First-principles data

When Na2Ag3Cl5(010) (C2/m) (3.9 Å slab) is calculated with GGA-PBEsol, the mean nearest-neighbour distance is 2.474 angstrom, the geometric slab thickness excluding atomic radii is 2.761 angstrom and the minimum nearest-neighbour distance is 2.388 angstrom.

When Ga3Te2Se (Cm) is calculated with PBE+D3(BJ), the electron band mass is 0.21 m_e.

When w-InN(11-20) (5.4 Å slab) is calculated with GGA-PBEsol, the ionization potential (IP) is 5.25 eV.

When substitutional vanadium on the titanium site in TiNiSi (P4/nmm) (25% V doping) is calculated with TPSS, the D(E) averaged from about 0.4 eV below to about 0.4 eV above E_F is 0.711 states/eV per atom.

When a sheet of In2GaSe3 (Cm) (layer number N = 1) is calculated with PBE+D3(BJ), the mean nearest-neighbour distance is 2.562 angstrom, the out-of-plane distance between the outermost atoms is 5.385 angstrom, the unit-cell edge length a is 3.929 angstrom and the b-axis lattice constant is 20.44 angstrom.

When a neutral aluminum-site vacancy in Ba2AlTaO6 (Fm-3m) (40-atom cell, μ_i = μ_i(pure element)) is calculated with MACE-MPA-0+D3(BJ) (machine-learned potential), the formation enthalpy is 11.50 eV.

When a sheet of TaS2 (R-3m) (layer number N = 1) is calculated with LDA, the D(E) averaged from about 0.2 eV below to about 0.2 eV above E_F is 0.549 states/eV per atom.

We ran GGA-PBEsol on substitutional bismuth on the titanium site (site 1 of 2) in HfTi2NbN4 (P3m1) (1-in-8 replacement) (remark: doubtful: it includes the strain energy of another functional's geometry) and found that its substitutional energy is 9.10 eV.

When the (100) surface of Zr2Zn (I4/mmm) (8.2 Å film) is calculated with LDA, the vacuum work function is 3.80 eV.

We ran GGA-PBEsol on ordered NaCl0.8Br0.2(11-20) (R-3m) (4.0 Å slab) and found that its electron affinity (EA) is 2.02 eV.

We ran GGA-PBEsol on L12 PtAu3 and found that its B_0 is 202 GPa.

We ran HSE06@PBE on substitutional carbon on the nitrogen site in willemite-II Si3N4 (I-43d) (1-in-16 replacement) and found that its computed max. energy gap near E_F is 2.427 eV, its computed E_gap (HOMO-LUMO) is 2.242 eV, its total magnetic moment per cell is 1 μB and its highest spin magnetic moment among all atomic sites is 0.220 μB. Experiment gives undoped Si3N4 (amorphous) a band gap of 5.0 eV (approximate value).